{"formula": "HfSiO4 (amorphous)", "case": "one H2 molecule, closest guest–host pair H···O at 2.09 Å, in one cell's bottleneck, bounded by a ring of 3 Hf, 4 Si and 7 O and centred 1.95 Å from the nearest atom of the glass without the guest", "xc": "transition-state theory on r²SCAN+rVV10", "remark": "not checked against measurements; a learned potential made the glass; uncertain by an order of magnitude or more; a real film may be far more permeable", "log10 of that cell's dilute-gas permeability in mol/(m s Pa) at 25 °C": -27.4, "log10 of that cell's dilute-gas permeability in mol/(m s Pa) at 200 °C": -22.1, "log10 of that cell's dilute-gas permeability in mol/(m s Pa) at 400 °C": -19.4, "log10 of that cell's dilute-gas permeability in mol/(m s Pa) at 900 °C": -16.6}
{"formula": "sapphire (Al2O3)", "case": "Ga_Al center, charge -1, spin 1/2, about C3 symmetry, nucleus: Al with 6 O at 1.85 to 1.99 Å, 4.92 Å from the atom with the most spin, mean of 3 alike", "xc": "DD-PBE0 on HSE06 geometries", "remark": "this charge is never the stable one", "²⁷Al C_Q [MHz]": 2.28, "spin density integrated over the atom's Voronoi cell [electrons]": 0.001}
{"formula": "freestanding (010)-oriented brookite (Pbca) TiO2 film 7 cation layers thick", "case": "indices based on a 9.2 × 5.4 × 5.1 Å unit cell, bare surfaces", "xc": "LDA on r²SCAN+rVV10 geometries", "remark": "not checked against measurements; these methods wrongly put other TiO2 phases below rutile", "total energy referenced to the bulk rutile structure (space group P42/mnm) [meV per cation]": 218.1, "E_rel of the parent bulk (ref. bulk rutile, P42/mnm) [meV per cation]": -31.7}
{"formula": "cluster of 2 Cu atoms on Ru(0001) precovered with 0.25 ML of O at hcp sites in a (2×2) pattern", "case": "lowest-energy isomer identified, without surface reaction", "xc": "PBEsol", "remark": "the same calculation in r2SCAN+rVV10 missed its lab check", "average adatom–adatom binding energy per atom of the cluster, isolated-adatom reference (positive = attractive) [eV]": 0.13, "E_(N−1) + E_1 − E_N (adsorbed clusters and isolated adatom) [eV]": 0.27, "excess energy per atom relative to the bulk metal [eV]": 0.79, "binding energy per atom relative to free atoms (positive = bound) [eV]": 3.29}
{"formula": "gas-phase EI fragmentation pathway IrOF3 + e⁻ → IrOF2 + F⁺ + 2e⁻", "xc": "PBE0-D3(BJ)//ωB97X-D3(BJ)", "remark": "not checked against measurements", "thermochemical threshold at 0 K [eV]": 20.26}
{"formula": "gaseous InH(NMe2)", "case": "name: (dimethylamido)hydridoindium", "xc": "binary-encounter-Bethe (BEB) theory on Hartree-Fock orbitals with an ωB97M-V threshold", "remark": "not checked against measurements", "Maxwellian EII rate coefficient at kT_e = 2 eV [m³/s]": 7e-16, "Maxwellian EII rate coefficient at kT_e = 3 eV [m³/s]": 4e-15, "Maxwellian EII rate coefficient at kT_e = 5 eV [m³/s]": 2.1e-14, "Maxwellian EII rate coefficient at kT_e = 10 eV [m³/s]": 9.3e-14}
{"formula": "the reaction SiHF* → SiH* + F* on Mo/Si-terminated tetragonal MoSi2(110)", "xc": "rev-vdW-DF2", "d(F–Si) at the transition state for the bond being cleaved [Å]": 2.30, "magnitude of the imaginary frequency at the transition state in the rigid-slab approximation [1/cm]": 196, "transition-state net Bader charge of the adsorbate [e]": -0.75, "zero-point energy correction to the forward activation energy [eV]": -0.01}
{"formula": "MoOCl4(a) → MoOCl3(a) + Cl(a) on the Mo(110) surface with a preadsorbed oxygen density of 5.3 atoms/nm²", "case": "A = 1.12 nm²", "xc": "harmonic transition-state theory on RPBE//rev-vdW-DF2", "remark": "the layer rearranges into a higher form than its reference, and a lower one may exist; an adsorbed state may be short-lived; it may split as it lands", "log10 k_fwd (s⁻¹) at 200 °C": 12.4, "log10 k_fwd (s⁻¹) at 300 °C": 12.4, "log10 k_fwd (s⁻¹) at 400 °C": 12.4}